Computed values

[r2SCAN+rVV10] Mo(110) in contact with K-terminated KMgF₃(001): spacing = 3.25 Å
[r2SCAN+rVV10] Tl(0001) in contact with Sr-terminated SrVO₃(001): spacing = 3.20 Å
[r2SCAN+rVV10] bilayer with Bi₂Te₂S on top of MoO₃ (remark: unreliable, as it has next to no gap): spacing = 2.968 Å
[r2SCAN+rVV10] Bi(0001) on Pb-ended PbTiO3(100) (tetragonal perovskite structure): spacing = 3.31 Å
[r2SCAN+rVV10] monolayer WS2 on Bi(01-12): spacing = 3.372 Å
[r2SCAN+rVV10] Au(111) in contact with LiGaO₂(100): spacing = 2.57 Å
[r2SCAN+rVV10] Sn(100) in contact with Sr-terminated SrMoO₃(001): spacing = 3.09 Å
[r2SCAN+rVV10] Bi(0001) in contact with LaScO₃(010): spacing = 2.50 Å